DFT results

When Ni₃TeO₆ (trinickel tellurate) (R3) is calculated with r2SCAN+U and HSE06, the C11 is 313 GPa, the C12 is 138 GPa, the C13 is 118 GPa, the C33 is 275 GPa, the C44 is 85.5 GPa and the C14 is 3.9 GPa.